First-principles data

r2SCAN predicts that Sc5HfLi4 in P4/mmm has a calculated band gap of 0.00 eV.